Calculated properties

Formula; Symmetry; System; Functional; Remark; Result
trigonal Pd2Au3In3 intermetallic; P31m; Ag replacing Au, substitution level 1/9; rev-vdW-DF2; -; DOS near E_F (about ±0.4 eV) 0.248 states/eV per atom
TiNbWAl9; Cm; Mo substituting for Nb, 1 in 5; PBEsol; -; DOS near E_F (about ±0.4 eV) 0.294 states/eV per atom
tetragonal Sr2CuO2Cl2 (SCOC); I4/mmm; I replacing Cl, substitution level 1/10; HSE06; -; DOS near E_F (about ±0.4 eV) 0.094 states/eV per atom
trigonal LaCuIn intermetallic; P31m; Pb replacing In, substitution level 1/9; BEEF-vdW; -; DOS near E_F (about ±0.4 eV) 0.725 states/eV per atom
D019 Ti3In; P63/mmc; Zr substituting for In, 16.7% Zr; AM05; -; DOS near E_F (about ±0.4 eV) 1.247 states/eV per atom
cubic TiCu2 intermetallic; Fd-3m; vanadium replacing Ti, substitution level 1/8; r²SCAN; -; "DOS near E_F (about ±0.4 eV) 0.762 states/eV per atom; degree of spin polarisation around E_F 12.44 %; highest spin moment of any atom 2.594 Bohr magnetons"
tetragonal RuPt8 intermetallic; I4/mmm; -; SCAN+rVV10; -; DOS near E_F (about ±0.4 eV) 1.437 states/eV per atom
tetragonal SrAuZn2Sn intermetallic; I4mm; neutral Sr vacancy, 25-atom simulation cell; HSE06; -; DOS near E_F (about ±0.4 eV) 0.336 states/eV per atom
tetragonal Yb2Pd2In intermetallic; P4/mbm; -; PBEsol; -; DOS near E_F (about ±0.4 eV) 0.361 states/eV per atom
triclinic GeSiC; P1; neutral Ge vacancy (site 1 of 4), 48-atom simulation cell; optPBE-vdW; -; DOS near E_F (about ±0.4 eV) 0.131 states/eV per atom
tetragonal NpAsSe; P4/nmm; -; PBEsol+SOC; -; "DOS near E_F (about ±0.4 eV) 1.700 states/eV per atom; highest spin moment of any atom 3.148 Bohr magnetons; maximum absolute site-resolved orbital moment m_orb 2.904 Bohr magnetons"
tetragonal Ti3Mo2Rh intermetallic; P4/mmm; -; SG4; -; DOS near E_F (about ±0.4 eV) 0.991 states/eV per atom
hexagonal BaPdGa intermetallic; P63/mmc; neutral Ba vacancy, 24-atom simulation cell; HSE06; -; DOS near E_F (about ±0.4 eV) 0.615 states/eV per atom
tetragonal BaPdCuSb2 (barium palladium copper antimonide); P4/nmm; neutral Cu-on-Sb antisite (5-fold site), 30-atom simulation cell; HSE06; -; DOS near E_F (about ±0.4 eV) 0.328 states/eV per atom
tetragonal Ta5Mo4Fe intermetallic; P4/mmm; neutral Ta-on-Fe antisite, 40-atom simulation cell; PBEsol; -; "DOS near E_F (about ±0.4 eV) 0.679 states/eV per atom; degree of spin polarisation around E_F 2.97 %; highest spin moment of any atom 0.645 Bohr magnetons"
tetragonal CuO (copper monoxide); P42/mmc; -; MS2; -; DOS near E_F (about ±0.4 eV) 0.557 states/eV per atom
orthorhombic MnFePt2Ni4 intermetallic; Pmm2; neutral Mn vacancy, 32-atom simulation cell; PBEsol; -; "DOS near E_F (about ±0.4 eV) 0.899 states/eV per atom; degree of spin polarisation around E_F -14.28 %; total spin moment per cell 34.63 Bohr magnetons; highest spin moment of any atom 3.400 Bohr magnetons"
Sc4C2F3; -; N replacing C in a sheet, substitution level 1/8; HSE06; -; DOS near E_F (about ±0.4 eV) 0.237 states/eV per atom
cubic VPdNi4 intermetallic; F-43m; -; r²SCAN; doubtful: the average over energy may be far from the value at the Fermi level itself, and can even change the other way; DOS near E_F (about ±0.4 eV) 0.950 states/eV per atom
monoclinic La3Rh7Au2 intermetallic; C2/m; -; HSE06; -; DOS near E_F (about ±0.4 eV) 0.491 states/eV per atom
tetragonal Sc12TiIn3 intermetallic; P4/mmm; Al replacing In (site 1 of 2), substitution level 1/6; r²SCAN; -; DOS near E_F (about ±0.4 eV) 1.328 states/eV per atom
monoclinic Mo8P5 (molybdenum phosphide); Pm; C replacing P (site 3 of 5), substitution level 1/10; r²SCAN; -; DOS near E_F (about ±0.4 eV) 0.546 states/eV per atom
Au6Ag5Cu; Immm; neutral Au interstitial, 36-atom cell; r²SCAN; -; DOS near E_F (about ±0.4 eV) 0.265 states/eV per atom
D019 Ti3Sn; P63/mmc; Ag replacing Sn, 8.33% Ag doping; r²SCAN+D3(BJ); doubtful: the average over energy may be far from the value at the Fermi level itself, and can even change the other way; DOS near E_F (about ±0.4 eV) 1.051 states/eV per atom